Calculated properties

Formula  Symmetry  Case  Theory  Remark  Result
YNi₂Zn₃  P6/mmm  -  r2SCAN meta-GGA  -  mean density of states in a window of roughly ±0.4 eV centred on E_F 0.567 states/eV per atom
Y₂Cu₂GeSn  P3m1  -  r²SCAN+SOC  doubtful  mean density of states in a window of roughly ±0.4 eV centred on E_F 0.181 states/eV per atom
Ca₄Ag₂ZnGa (112̄0)  R3̄m  12.8 Å film  HSE06 hybrid DFT  -  mean density of states in a window of roughly ±0.2 eV centred on E_F 0.507 states/eV per atom
hexagonal strontium nickelate  -  -  r²SCAN+rVV10  -  formation energy -2.00 eV atom⁻¹